Simulation summary

r2SCAN gives zirconium-site tantalum (TaZr) (site 4 of 4) in triclinic O11 Sr4 Zr4 [P1] (1 of 8 replaced) (remark: doubtful: the moment doesn't fit the electron count, so bands are partly filled on this k-mesh) a total spin magnetic moment of the cell of 0.629 Bohr magnetons and a maximum atom-resolved spin moment of 0.117 Bohr magnetons. r2SCAN predicts that Zr substituting for Mo in wolframite-type MgMoO4 [P2/c] (25% Zr) has a total spin magnetic moment of the cell of 2 Bohr magnetons and a maximum atom-resolved spin moment of 0.723 Bohr magnetons. HSE06 predicts that fluorine-site oxygen (OF) in cubic F2 Hg3 S2 [I2_13] (12.5% O substitution) has a total spin magnetic moment of the cell of 1 Bohr magnetons and a maximum atom-resolved spin moment of 0.661 Bohr magnetons. PBEsol gives Ca substituting for Sc in RbKSc2S4 [P-6m2] (1 in 8) (remark: doubtful) a total spin magnetic moment of the cell of 0.395 Bohr magnetons and a maximum atom-resolved spin moment of 0.047 Bohr magnetons. PBEsol gives a neutral arsenic vacancy (VAs) in tetragonal ordered AlAs0.25Sb0.75 [I-42m] (32-site supercell) (remark: doubtful) a total spin magnetic moment of the cell of 0.304 Bohr magnetons and a maximum atom-resolved spin moment of 0.040 Bohr magnetons. revTPSS predicts that germanium-site indium (InGe) in hexagonal Fe3 Ge1 Sn2 [P6/mmm] (1 of 6 replaced) (remark: not the ground state; doubtful) has a total spin magnetic moment of the cell of 37.97 Bohr magnetons. PBEsol predicts that a neutral tin vacancy (VSn) (site 1 of 3) in monoclinic ordered Sn0.3Ge0.1Si0.6 [Cm] (30-site supercell) (remark: doubtful) has a total spin magnetic moment of the cell of 0.005 Bohr magnetons. LDA predicts that H substituting for O in α-cristobalite GeO2 [P41212] (1 in 16) has a total spin magnetic moment of the cell of 1 Bohr magnetons and a maximum atom-resolved spin moment of 0.427 Bohr magnetons. r2SCAN gives rhodium-site ruthenium (RuRh) in orthorhombic O4 Rh1 Sc1 Zn1 [Imma] (1 of 4 replaced) a total spin magnetic moment of the cell of 1 Bohr magnetons and a maximum atom-resolved spin moment of 0.724 Bohr magnetons. PBEsol predicts that a neutral phosphorus vacancy (VP) (site 2 of 2) in orthorhombic Al4 As1 N1 P2 [Pmm2] (32-site supercell) has a total spin magnetic moment of the cell of 0.987 Bohr magnetons and a maximum atom-resolved spin moment of 0.028 Bohr magnetons. r2SCAN+rVV10 gives a neutral lithium vacancy (VLi) in tavorite LiFeSO4F (32-site supercell) (remark: doubtful) a total spin magnetic moment of the cell of 0.068 Bohr magnetons and a maximum atom-resolved spin moment of 3.709 Bohr magnetons. PBEsol predicts that copper-site bismuth (BiCu) in delafossite copper indium oxide (1 of 7 replaced) (remark: doubtful: the moment doesn't fit the electron count, so bands are partly filled on this k-mesh) has a total spin magnetic moment of the cell of 1.206 Bohr magnetons and a maximum atom-resolved spin moment of 0.259 Bohr magnetons. rMGGAC predicts that magnesium-site gold (AuMg) in orthorhombic La1 Mg1 N1 O1 [Pmc2_1] (1 of 8 replaced) (remark: doubtful) has a total spin magnetic moment of the cell of 0.331 Bohr magnetons and a maximum atom-resolved spin moment of 0.115 Bohr magnetons. r2SCAN+D3(BJ) gives the neutral hydrogen self-interstitial (H_i) in tetragonal phosphonium bromide [P4/nmm] (48-site supercell) a total spin magnetic moment of the cell of 1 Bohr magnetons. r2SCAN+D4 predicts that a neutral gallium vacancy (VGa) in orthorhombic Cs1 Ga1 H4 [Pnma] (48-site supercell) has a total spin magnetic moment of the cell of 1 Bohr magnetons and a maximum atom-resolved spin moment of 0.015 Bohr magnetons. N12 predicts that manganese-site tin (SnMn) (site 1 of 2) in rhombohedral Co1 Mn2 O6 Ti1 [R3] (1 of 8 replaced) has a total spin magnetic moment of the cell of 15 Bohr magnetons and a maximum atom-resolved spin moment of 3.213 Bohr magnetons. PBEsol predicts that fluorine-site oxygen (OF) (site 4 of 4) in hexagonal F14 Sr4 Zn3 [P-62m] (1 of 28 replaced) has a total spin magnetic moment of the cell of 1 Bohr magnetons and a maximum atom-resolved spin moment of 0.432 Bohr magnetons. r2SCAN+rVV10 gives rhodium-site palladium (PdRh) in trigonal Br1 Rh1 Te1 [P3m1] (1 of 9 replaced) (remark: doubtful) a total spin magnetic moment of the cell of 0.407 Bohr magnetons and a maximum atom-resolved spin moment of 0.132 Bohr magnetons. PBEsol predicts that cadmium-site phosphorus (PCd) in wurtzite cadmium telluride (1 of 18 replaced) (remark: doubtful: the moment doesn't fit the electron count, so bands are partly filled on this k-mesh) has a total spin magnetic moment of the cell of 0.750 Bohr magnetons and a maximum atom-resolved spin moment of 0.256 Bohr magnetons. LAK gives a neutral tin vacancy (VSn) in trigonal Si1 Sn2 Sr6 [P31m] (27-site supercell) a total spin magnetic moment of the cell of 2 Bohr magnetons and a maximum atom-resolved spin moment of 0.059 Bohr magnetons. MS-B86bl predicts that tellurium-site arsenic (AsTe) in rhombohedral magnesium telluride [R-3m] (1 of 14 replaced) has a total spin magnetic moment of the cell of 0.998 Bohr magnetons and a maximum atom-resolved spin moment of 0.272 Bohr magnetons. PBEsol gives a neutral sodium-on-zinc antisite defect (NaZn) (site 2 of 3) in monoclinic K1 Na1 O4 Zn3 [Cm] (27-site supercell) (remark: doubtful: the moment doesn't fit the electron count, so bands are partly filled on this k-mesh) a total spin magnetic moment of the cell of 0.868 Bohr magnetons and a maximum atom-resolved spin moment of 0.202 Bohr magnetons. PBEsol predicts that oxygen-site sulfur (SO) in rhombohedral Fe1 La2 Li1 O6 [R-3] (1 of 24 replaced) (remark: not the ground state) has a total spin magnetic moment of the cell of 12 Bohr magnetons and a maximum atom-resolved spin moment of 2.226 Bohr magnetons. revTPSS gives a neutral gallium vacancy (VGa) (6-fold site) in monoclinic Al1 Ga3 Mg2 O8 [C2/m] (28-site supercell) a total spin magnetic moment of the cell of 3 Bohr magnetons and a maximum atom-resolved spin moment of 0.493 Bohr magnetons. r2SCAN gives zinc-site gallium (GaZn) (site 2 of 3) in triclinic ordered Mg0.5Zn0.5Se [P1] (1 of 6 replaced) (remark: doubtful) a total spin magnetic moment of the cell of 0.333 Bohr magnetons and a maximum atom-resolved spin moment of 0.090 Bohr magnetons. r2SCAN+D3(BJ)-ATM gives Ge substituting for I (site 2 of 4) in NaAuI4O12 [P1] (1 in 8) a total spin magnetic moment of the cell of 1 Bohr magnetons and a maximum atom-resolved spin moment of 0.267 Bohr magnetons. DD-r2SCANH gives potassium-site calcium (CaK) (site 1 of 2) in trigonal Cs3 K2 Rb1 Sb2 [P3m1] (1 of 8 replaced) (remark: doubtful) a total spin magnetic moment of the cell of 1 Bohr magnetons. PBEsol gives a neutral francium vacancy (VFr) in tetragonal Fr2 H4 Pt1 [I4/mmm] (28-site supercell) a total spin magnetic moment of the cell of 0.996 Bohr magnetons and a maximum atom-resolved spin moment of 0.082 Bohr magnetons. r2SCAN predicts that carbon-site boron (BC) (site 1 of 3) in orthorhombic EuH2C2O6 [Amm2] (1 of 8 replaced) has a total spin magnetic moment of the cell of 25 Bohr magnetons and a maximum atom-resolved spin moment of 6.054 Bohr magnetons. PBEsol predicts that magnesium-site tungsten (WMg) in cubic magnesium nitride [Ia-3] (1 of 24 replaced) has a total spin magnetic moment of the cell of 1.926 Bohr magnetons and a maximum atom-resolved spin moment of 0.688 Bohr magnetons. PBEsol predicts that silicon-site phosphorus (PSi) in orthorhombic Ge1 Li4 Mg2 Si1 [Cmm2] (1 of 4 replaced) (remark: doubtful: the moment doesn't fit the electron count, so bands are partly filled on this k-mesh) has a total spin magnetic moment of the cell of 0.624 Bohr magnetons and a maximum atom-resolved spin moment of 0.019 Bohr magnetons. r2SCAN predicts that sodium-site cadmium (CdNa) in trigonal Ba1 F6 Ga1 Na1 [P312] (1 of 6 replaced) has a total spin magnetic moment of the cell of 1 Bohr magnetons and a maximum atom-resolved spin moment of 0.280 Bohr magnetons.